Calculated properties

When the reaction Ga-O + HF → Ga-F + H-O of one molecule with one Ga-O bond in glassy Ga2O3 (one typical bond, r = 2.01 Å, θ(Ga–O–Ga) = 107°/131° to it, nearest neighbors of attacked Ga: 6 O, of leaving O: 3 Ga) is calculated with r²SCAN+rVV10 (remark: this method missed its lab check on reaction energies; a learned potential made the glass; other bonds change too; the search is unsure in glasses with a metal; the molecule falls apart with no barrier; the attacked bond doesn't fully break), the energy of the product minus that of the free molecule plus the empty glass is -0.45 eV.

When bond scission in SiH2I2* yielding SiH2I* + I* on Si-terminated NbSi2(10-12) after adsorption of an additional 13.7 Si atoms nm⁻² (A = 1.53 nm²) is calculated with RPBE//rev-vdW-DF2 (remark: not checked against measurements; the surface itself rearranges; the layer has a lower arrangement that the search missed), the reaction energy E_rxn, non-interacting separate adsorbates is -1.19 eV.

We ran PBE0-D3(BJ) on r²SCAN+rVV10 geometries on the reaction Si-O + NH3 → Si-NH2 + H-O of one molecule with one Si-O bond in compacted SiO2 glass (for one representative 1.61 Å Si–O bond, attacked Si coordinated by 4 O, leaving O by 2 Si, Si–O–Si angle 148°) (remark: the same calculation in r2SCAN+rVV10 missed its lab check on reaction energies; the glass is a bond-switching model; other bonds change too) and found that its energy of the product minus that of the free molecule plus the empty glass is 1.35 eV.

When SiClF3(ads) → SiF3(ads) + Cl(ads) on WSi2(112) (tetragonal, Si termination, F precoverage 9.6 nm⁻²) (A = 1.24 nm²) is calculated with rev-vdW-DF2 (remark: not checked against measurements; the surface itself rearranges; the layer rearranges into a higher form than its reference, and a lower one may exist; an adsorbed state may be short-lived; may include a further rebuilding of the surface), the reaction energy E_rxn, non-interacting separate adsorbates is 0.35 eV.

When transfer of CO from adsorbed Ir(CO) to the Ir(100) surface, leaving an Ir adatom is calculated with RPBE//rev-vdW-DF2 (remark: this method puts whole depositions too far uphill), the reaction energy E_rxn, non-interacting separate adsorbates is 0.03 eV.

We ran r²SCAN+rVV10//rev-vdW-DF2 on the reaction AlH(iPr-amd)* → AlH* + iPr-amd* on Al-terminated NiAl(100) (iPr-amd: N,N'-diisopropylacetamidinate) (remark: this method puts whole depositions too far uphill) and found that its reaction energy E_rxn, non-interacting separate adsorbates is -0.32 eV.

We ran r²SCAN+rVV10//rev-vdW-DF2 on CH3N(CH2)CH3(ads) → CH3N(CH2)CH2(ads) + H(ads) on Al-terminated Ni2Al3(10-11) (remark: not checked against measurements) and found that its reaction energy E_rxn, non-interacting separate adsorbates is -0.45 eV.

When the reaction SiH3* → SiH2* + H* (decomposition of an adsorbed fragment; the group's H moves to a surface Si atom that is three or more bonds from its site, and its Si atom bonds to a surface Si atom that is two bonds from its site) at the two atoms of one dimer (Si-SiH3 and Si-H) on otherwise clean Si(001)-2×1 at ε∥ = −1.5% (surface supercell of 2.29 nm²) is calculated with rev-vdW-DF2//r²SCAN+rVV10 (remark: not checked against measurements; a bare dimer is flat rather than buckled in some state), the net energy change on reaction, ΔE is -0.33 eV and the E_rxn to the product, at the best site located is -0.79 eV.

When the reaction O-H* + AlBr3 → O-AlBr2* + HBr (first ligand exchange) on hydroxylated monoclinic HfO2(-111), with 2.3 terminal OH and 2.3 bridging OH per nm² (1.31 nm² cell) is calculated with r²SCAN+rVV10 (remark: not checked against measurements), the ΔE_rxn (separated reactants → separated products, best site found) is -2.19 eV.

We ran r²SCAN+rVV10 on the reaction In-O + H2 → In-H + H-O of one molecule with one In-O bond in amorphous In2O3 (at one 2.11 Å bond picked for a low transition state, with the attacked In bonded to 5 O, and the leaving O to 4 In at angles of 105°, 109° and 121° to the bond) (remark: this method missed its lab check on reaction energies; a learned potential made the glass; other bonds change too; the search is unsure in glasses with a metal; reducing the cations instead may be far more favourable; the molecule falls apart with no barrier; the attacked bond doesn't fully break) and found that its energy of the product minus that of the free molecule plus the empty glass is -0.28 eV.

We ran optB88-vdW//rev-vdW-DF2 on the reaction AlClI* → AlI* + Cl* on Al/Cu-terminated θ-CuAl2(101) (remark: this method puts whole depositions too far uphill) and found that its reaction energy E_rxn, non-interacting separate adsorbates is 0.05 eV.

We ran rev-vdW-DF2//r²SCAN+rVV10 on the etch step *Ru + *OH + HF(g) → *Ru-F + H2O(g) (HF turning OH into H2O; once the site has reacted with 1 HF) on Ru(0001), with a quarter layer of O in hcp hollows (2×2) (cell area 1.01 nm²) (remark: not checked against measurements; other bonds change too) and found that its ΔE_rxn (separated reactants → separated products, most favourable site found) is 0.24 eV.

When the etch step *GeCl + HCl(g) → *GeCl-Cl + H (on 1 O) (HCl splitting its H-Cl bond; once the site has reacted with 1 HCl) on GeO2(110) (rutile, P4_2/mnm, clean surface) (in-plane cell area of 1.07 nm²) is calculated with RPBE//r²SCAN+rVV10 (remark: not checked against measurements; other bonds change too; sensitive to the slab's thickness), the reaction energy from separated reactants to product is -0.51 eV.

When the decomposition of surface-bound CCHCH2CHCCH2CH2CO to surface-bound CCHCH2CHCCHCH2CO and hydrogen adatom on Pt(111) is calculated with optB88-vdW//rev-vdW-DF2 (remark: not checked against measurements), the reaction energy E_rxn, non-interacting separate adsorbates is 0.14 eV.

When the reaction Si-O + HBr → Si-Br + H-O of one molecule with one Si-O bond in BPSG with an atomic ratio B:P:Si = 3:2:14 (modeled as Si28B6P4O75) (for a single site chosen for its low-energy transition state, bond length 1.62 Å, the Si under attack bound to 4 O and the departing O to 1 B and 1 Si at 123° to that bond) is calculated with r²SCAN on r²SCAN+rVV10 geometries (remark: the same calculation in r2SCAN+rVV10 missed its lab check on reaction energies; the glass is a bond-switching model; other bonds change too), the energy of the product minus that of the free molecule plus the empty glass is 0.89 eV.

We ran optB88-vdW//rev-vdW-DF2 on the decomposition of surface-bound BHCl to surface-bound BCl and hydrogen adatom on Rh(100) (remark: not checked against measurements) and found that its reaction energy E_rxn, non-interacting separate adsorbates is -0.84 eV.

We ran rev-vdW-DF2 on the reaction Cu(hfac)(cod)* + O* → Cu(cod)* + CF3C(O)2CHC(CF3)O* on Cu(111) (cod: 1,5-cyclooctadiene, hfac: hexafluoroacetylacetonate) (remark: this method puts whole depositions too far uphill) and found that its reaction energy E_rxn, non-interacting separate adsorbates is -0.22 eV.

When SiCl2N(CH3)2(ads) → SiClN(CH3)2(ads) + Cl(ads) on Si-terminated Mo5Si3(110) is calculated with r²SCAN+rVV10//rev-vdW-DF2 (remark: not checked against measurements), the reaction energy E_rxn, non-interacting separate adsorbates is -0.50 eV.

When the surface reaction CH2C_ads → CHC_ads + H_ads on RuAl(110), Al/Ru termination is calculated with RPBE//rev-vdW-DF2 (remark: not checked against measurements), the reaction energy E_rxn, non-interacting separate adsorbates is 0.09 eV.

When the reaction SnCl3* + H* → SnCl2* + HCl(g) (elimination from an adsorbed fragment; the group's Cl leaves with the other site's H) at two bonded surface atoms (Ge-SnCl3 and Ge-H) on otherwise hydrogen-covered germanium (110) surface (surface supercell of 1.36 nm²) is calculated with RPBE//r²SCAN+rVV10 (remark: not checked against measurements; the path's product lies well above the lowest), the ΔE to the non-interacting products (reaction energy) is 1.29 eV.

We ran r²SCAN+rVV10//rev-vdW-DF2 on the reaction Zr(CH3O)(MeCp)2(CH3)* → Zr(CH3O)(MeCp)2* + CH3* on Si-terminated ZrSi2(021) (axes c < a < b) (remark: this method puts whole depositions too far uphill) and found that its reaction energy E_rxn, non-interacting separate adsorbates is -1.20 eV.

We ran RPBE//rev-vdW-DF2 on the reaction SiCl2CH2CHCH2* → SiClCH2CHCH2* + Cl* on Ni/Si-terminated NiSi(010) (axes b < a < c) (remark: not checked against measurements) and found that its reaction energy E_rxn, non-interacting separate adsorbates is -0.23 eV.

When the etch step (*F)2(*O)(*OH)2AlF → the surface without it + AlF3(g) (AlF3 leaving; once the site has reacted with 3 HF) on bare α-Al2O3(1-102) (1.22 nm² cell) is calculated with HSE06-D3(BJ)//r²SCAN+rVV10 (remark: not checked against measurements; it's only for a move to another site; other bonds change too), the energy of reaction to the adsorbed products, before desorption is 0.35 eV.

When the etch step F2(g) → F (on 2 La and 1 O) + F (on 3 La), with the surface's La-O formed (F2 breaking its F-F bond) on bare hexagonal La2O3(0001) (in-plane cell area of 1.20 nm²) is calculated with r²SCAN+rVV10 (remark: not checked against measurements), the reaction energy from separated reactants to product is -3.14 eV.

When the reaction Sc(cyclo[CCHCHCHCH])CpCl* → ScCpCl* + cyclo[CCHCHCHCH]* on Sc/Si-terminated ScSi(010) (axes c < a < b) is calculated with rev-vdW-DF2 (remark: this method puts whole depositions too far uphill), the reaction energy E_rxn, non-interacting separate adsorbates is 0.98 eV.

When PH3* → PH2* + H*, Al/Cu-terminated η2-CuAl(001), axes b < c < a is calculated with rev-vdW-DF2 (remark: not checked against measurements), the reaction energy E_rxn, non-interacting separate adsorbates is -0.79 eV.

We ran r²SCAN+rVV10//rev-vdW-DF2 on Si3H8_ad → SiH3SiH2_ad + SiH3_ad on Ni-precovered NiSi2(111) (Si-term., 15.6 Ni_ad/nm²) (A = 1.15 nm²) (remark: not checked against measurements; an adsorbate has partly split; it may split as it lands) and found that its reaction energy E_rxn, non-interacting separate adsorbates is -1.32 eV.

When the reaction Ti(cyclo[CCHCHCHCH])Cl3* → TiCl3* + cyclo[CCHCHCHCH]* on Si/Ti-terminated C54-TiSi2(131) (axes a < b < c) is calculated with optB88-vdW//rev-vdW-DF2 (remark: this method puts whole depositions too far uphill; an adsorbate's ring lies on the surface, and has nearly left its metal; close to its periodic image, so may depend on the cell's size), the reaction energy E_rxn, non-interacting separate adsorbates is -1.47 eV.

We ran r²SCAN+rVV10//rev-vdW-DF2 on SiH3CH3(ads) → CH3(ads) + SiH3(ads) on the Si-terminated (111) surface of CoSi2 at a CO precoverage of 3.6 nm⁻² (A = 1.12 nm²) (remark: not checked against measurements) and found that its reaction energy E_rxn, non-interacting separate adsorbates is -0.67 eV.

We ran optB88-vdW//rev-vdW-DF2 on the reaction Al(N(CH3)2)2Cl* → Al(N(CH3)2)Cl* + N(CH3)2* on Al-terminated D023-ZrAl3(110) (remark: this method puts whole depositions too far uphill) and found that its reaction energy E_rxn, non-interacting separate adsorbates is -0.26 eV.

We ran rev-vdW-DF2//r²SCAN+rVV10 on the etch step (*Si)SiCl3 + *Ge-Cl → *Si-*Ge + SiCl4(g), where the two that stay were already bonded before the step (SiCl4 leaving, with a neighbour's Cl; once the site has reacted with 2 Cl2) on Cl/Si0.5Ge0.5(100)-(2×1) at a coverage of one Cl on each dimer atom (at the Si initially coordinated to three Cl (2.05, 2.05, 2.06 Å) and one Si (2.46 Å), cleavage of its 2.46 Å bond, 1.22 nm² surface cell) (remark: r2SCAN+rVV10 missed its lab check on desorption; includes the strain of a crowded layer; may include the relief of strain in an etched pit; one random arrangement of the alloy) and found that its net energy change of the reaction ending in isolated products is -0.94 eV.

We ran rev-vdW-DF2 on cleavage of SiHCl3* into SiHCl2* + Cl* on a δ-Ni2Si(100) slab (cell axes b < a < c) terminated by Ni and pre-covered by 13.4 Si per nm² (A = 1.05 nm²) (remark: not checked against measurements; the surface itself rearranges) and found that its reaction energy E_rxn, non-interacting separate adsorbates is -1.40 eV.